According to DFT (r2SCAN), the (100) surface of La2Zn2O5 (Pnma) has a VBM depth below vacuum of 4.97 eV. According to hybrid DFT (HSE06), Mg3In2AlP3Se2S (Pmc21) has a calculated energy gap of 2.55 eV. At the r2SCAN+rVV10 level, K9HC13O(OH)8 (P-1) shows a compression modulus of 38 GPa. At the r2SCAN+rVV10 level, LiGeO2F (P21/m) shows an energy relative to competing phases of 47 meV per atom. At the DFT (r2SCAN) level, Bi14WO24 (P1) shows a separation between the self-trapped electron level and the bottom of the conduction band of 1.37 eV, a self-trapping energy of the electron polaron of 0.14 eV and a depth of the self-trapped electron level on Bi of 1.37 eV. At the DFT (r2SCAN) level, CsSc3Ru2Sn (I4/mmm) shows a modulus of rigidity (G) of 21 GPa and a modulus of elasticity of 51 GPa. At the DFT (r2SCAN) level, a (1 0 -1) slab of Sc6Nb2C7 (C2) shows a surface energy γ of 1.67 J/m^2. At the DFT (r2SCAN) level, Sc2B2Bi (P-6m2) shows a calculated energy gap of 0.00 eV. According to r2SCAN+rVV10, Ag7Te4 (P1) has a modulus of rigidity (G) of 14 GPa and a modulus of elasticity of 39 GPa. According to DFT (r2SCAN), Mg6Cu16Si7-type Zr6Ni16Ge7 has a mean atomic volume of 13.3 Å3/atom. At the DFT (r2SCAN) level, V9W5Se24 (Pmm2) shows a density of 7.19 g/cm^3, an energy relative to competing phases of 83 meV per atom, a cohesive energy (E_coh) of 4.51 eV per atom and an electronic density of states at the Fermi level N(E_F) of 0.16 per eV per atom. According to hybrid DFT (HSE06), Lu7BiO12 (C2/c) has a calculated energy gap of 3.76 eV. At the hybrid DFT (HSE06) level, LiSc8(NH)(NH2)3F20 (P1) shows a calculated energy gap of 4.94 eV. At the DFT (PBEsol) level, Re2B3 (P63/mmc) shows a modulus of rigidity (G) of 267 GPa and a modulus of elasticity of 642 GPa. At the DFT (r2SCAN) level, a (2 0 -1) slab of LaTa2O6 (C2/m) shows a workfunction of 3.99 eV. According to r2SCANh, Ag16Al16GeSe23S8 (P2) has a mean atomic volume of 23.6 Å3/atom.